According to rSCAN, VTaGe (space group P-62m) has a net magnetic moment μ of 0.4 μ_B/atom.
At the PBEsol level, MnFeAl (space group P4/nmm) shows a net magnetic moment μ of 0.6 μ_B/atom.
At the EV93 level, KUF6 (space group R-3) shows a net magnetic moment μ of 0.1 μ_B/atom.
According to r²SCAN, a (100) slab of EuHBr (space group P4/nmm) (10.1 Å thin film) has a net magnetic moment μ of 2.3 μ_B/atom.
At the r²SCAN+rVV10 level, CoNiCu3 (space group R3m) shows a net magnetic moment μ of 0.4 μ_B/atom.
According to PBEsol+U, SmRh2Ge2 (space group I4/mmm) has a net magnetic moment μ of 1.2 μ_B/atom.
According to HSE06, MnCu2Ga3 (space group P4/mmm) has a net magnetic moment μ of 0.6 μ_B/atom.
At the HISS level, the (100) surface of BaLaFeO4 (space group I4mm) (5.6 Å film) shows a net magnetic moment μ of 0.7 μ_B/atom.
At the HSE06 level, a (001) slab of CuZn2P2O8 (space group P-1) (12.3 Å thin film) shows a net magnetic moment μ of 0.1 μ_B/atom.
At the r²SCAN level, a (11-20) slab of Li2UN2 (space group P-3m1) (8.6 Å thin film) shows a net magnetic moment μ of 0.4 μ_B/atom.
According to PBEsol+SOC, a (11-20) slab of Gadox (Gd2O2S) (5.7 Å thin film) has a net magnetic moment μ of 2.8 μ_B/atom.
According to r²SCAN, U2Rh2In (space group P4/mbm) has a net magnetic moment μ of 0.8 μ_B/atom.
According to LDA, a (111)-oriented slab of K2VBr6 (thickness t ≈ 12 Å (ordered-cell indices)) has a net magnetic moment μ of 0.1 μ_B/atom.
At the r²SCAN level, Mn3Fe3PtCo (space group P4mm) shows a net magnetic moment μ of 2.8 μ_B/atom.
According to HSE06, a (0001)-oriented slab of Ba2NiF6 (film thickness ~9 Å, plane indexed on the ordered lattice, Pb replacing the outermost Ba atoms) has a net magnetic moment μ of 0.2 μ_B/atom.
At the r²SCAN level, the (111) surface of MoO2 (space group Fm-3m) (8.5 Å film) (remark: doubtful: two programs disagree under PBEsol) shows a net magnetic moment μ of 0.7 μ_B/atom.
According to TM, the (11-20) surface of PtFeO2 (space group R-3m) (8.3 Å film) has a net magnetic moment μ of 0.9 μ_B/atom.
At the r²SCAN level, the (110) surface of Cs2RbFeF6 (space group Fm-3m) (6.5 Å film) shows a net magnetic moment μ of 0.5 μ_B/atom.
According to HSE06+D3(BJ), VS2 (space group R3m) has a net magnetic moment μ of 0.3 μ_B/atom.
At the optB86b-vdW+SOC level, Ti3VS8 (space group Immm) shows a net magnetic moment μ of 0.1 μ_B/atom.
At the r²SCAN-L level, SrRh2O6 (space group P-31m) shows a net magnetic moment μ of 0.4 μ_B/atom.
At the LDA+U level, NpO2F2 (space group R-3m) shows a net magnetic moment μ of 0.2 μ_B/atom.
According to r²SCAN, Cr2Co5Ni (space group I4/mmm) (remark: doubtful: the cells may be in different spin or electronic states, so their differences needn't come from the stated change) has a net magnetic moment μ of 1.7 μ_B/atom.
At the vdW-DF2 level, V2OF4 (space group C2/c) shows a net magnetic moment μ of 0.6 μ_B/atom.